Simulation summary

LaAlGe (P63/mmc), Sr substituting for La (site 1 of 2), 1 in 12 by vdW-DF3-opt2 → substitution energy 0.61 eV